At the r2SCAN+rVV10 level, the reaction Si-C + CH3OH → Si-OCH3 + H-C of one molecule with one Si-C bond in non-crystalline SiCN hydrogenated to 39 at.% H (cell formula Si36N22C28H54) (at one 1.96 Å bond picked for a low transition state, with the attacked Si bonded to 1 N and 3 C, and the leaving C to 1 H and 3 Si at angles of 102°, 111° and 121° to the bond) (remark: barely checked against measurements; the glass is a bond-switching model; probably about 0.2 eV too low, to judge by coupled cluster on molecules) shows a ΔE‡ (relative to the separated gas molecule and glass) of 0.66 eV and an activation energy relative to the molecule's lowest-energy state next to the bond of 0.95 eV.
According to RPBE + defect scattering theory, W on Mo's site in Mo3Al (Pm-3n) (remark: not checked against measurements; spin-orbit coupling would change it) has a specific residual resistivity (dilute limit) of 0.247 μΩ cm per at.%.
At the PBE0-D3(BJ) on r2SCAN+rVV10 geometries level, the reaction C=C + H2O → C(OH)-CH of one molecule with one C=C bond in hydrogenated amorphous carbon with 36 atomic percent hydrogen (simulated as C96H54) (at one 1.37 Å bond picked for a low product, with the attacked C bonded to 1 H and 2 C, and the double bond's other C to 3 C at angles of 108° and 127° to the bond) (remark: barely checked against measurements; the glass is a bond-switching model; probably about 0.2 eV too low, to judge by coupled cluster on molecules) shows a ΔE‡ (relative to the separated gas molecule and glass) of 2.39 eV and an activation energy relative to the molecule's lowest-energy state next to the bond of 2.71 eV.
According to r2SCAN + transition-state theory, oxygen vacancy in amorphous indium–gallium–zinc oxide (In:Ga:Zn atomic ratio 4:1:1) (mean over sites) (remark: a learned potential made the glass; not checked against measurements) has an order of magnitude (log10) of the per-second rate of the vacancy's lowest-barrier move at 100 °C, charge state +2 of 5.7, an order of magnitude (log10) of the per-second rate of the vacancy's lowest-barrier move at 250 °C, charge state +2 of 7.8 and an order of magnitude (log10) of the per-second rate of the vacancy's lowest-barrier move at 400 °C, charge state +2 of 9.0.
According to B3LYP-D4/C-PCM, the first transition state in the aqueous cleavage of the Si-O bond of Si(OH)3-OSiH3 (a cluster model of SiO2) by HF (2 further explicit waters, etchant at 1 mol/L, associative path; at this point: Si-F forms and 2 H transfers) has a distance between the central Si and the leaving O of 1.673 Å, a magnitude of the imaginary wavenumber of 183 cm⁻¹, a length of the forming Si–F bond of 2.132 Å and an angle between the forming bond and the leaving-group bond of 179 degrees.
According to r²SCAN, an O atom (of a hydroxyl; neighbours Zn at 2.02 Å (which has 5 O), Zn at 2.08 Å (4 O), In at 2.39 Å (6 O); H at 0.979 Å; 0.98 Å from the defect) at interstitial H (charge +1; as a hydroxyl; nearest metals Zn at 2.4 Å, Zn at 2.5 Å, Zn at 2.5 Å, In at 2.7 Å and Ga at 2.9 Å) in a-InGaZnO4 (remark: not checked against measurements; a learned potential made the glass; without the cell's charged background, about 0.2 eV higher per unit of positive charge; with the core hole its sign may differ) has an initial-state O 1s binding energy relative to the average for oxygen in the defect-free film of 0.63 eV and an O 1s binding energy shift without final-state effects, relative to the same atom in the absence of the defect of 1.13 eV.
According to LAK on r2SCAN geometries, an O atom (bonded to 4 In; 3.80 Å from the defect) at interstitial H (charge -1; as H on metal; nearest metals In at 1.8 Å, In at 2.2 Å, In at 2.5 Å, In at 3.0 Å and In at 3.1 Å) in amorphous In-Ga oxide (In:Ga = 3:1) (remark: such values missed their lab check; a learned potential made the glass; usually not the lowest form at this charge) has a C_Q(¹⁷O) of -1.74 MHz.
According to GGA-PBEsol, the band of the O-H stretch of hydrogen-bonded OH bonded to two Hf (the higher in wavenumber of 2 such; one mode per cell) at the reacting site after the step O-H* + SiMe3(NMe2) → O-SiMe3* + HNMe2 on hydroxylated m-HfO2(001) with 7.6 bridging OH/nm² (1.1 nm² cell) (remark: the product may have lower forms) has an average interatomic distance in the bonds that stretch of 1.007 Å.
At the B2GP-PLYP-D3(BJ)//ωB97X-D3(BJ) level, the capture of a free electron by vapor-phase Se(SH)2 with dissociation to Se(SH)⁻ + SH (remark: not checked against measurements) shows a thermochemical threshold at 0 K of 0.20 eV.
At the RPBE ΔSCF on r2SCAN+rVV10 geometries level, a C atom (in C3H9Si; bonded to 3 H and Si; one of 3 alike) of reacted SiHMe3 (split into C3H9Si (on O) and H (on O)) on Ir(111), with a quarter layer of O in fcc hollows (2×2) (coverage 0.98 per nm²) (remark: its lab check passed, but had no case like this; other products may be lower) shows a BE(C 1s) relative to the Fermi edge with single-line experimental calibration of 283.62 eV.
According to r2SCAN+rVV10, a 5-atom Pt cluster on monolayer h-BN (lowest heaped or upright form) has a closest Pt···Pt contact within the cluster of 2.39 Å, a shortest bond length to surface N of 2.15 Å, a Bader charge transfer from the cluster to the support (positive when the cluster loses electrons) of -0.13 e, a Σm_Hirshfeld over the cluster atoms (spin only) of 2.0 Bohr magnetons and an energy to detach the cluster from the support with its shape held frozen (positive if bound) of 2.84 eV.
According to GGA-PBEsol, brookite-phase TiO2 with 2 of the Ti sites in 8 formula units occupied by Sn (one quasi-random cell, stress-free) (remark: the same calculation in r2SCAN+rVV10 missed its lab check; these methods wrongly put other TiO2 phases below rutile; the brookite cell's phonons weren't tested) has a total energy with respect to the rutile phase of -1.4 meV per formula unit.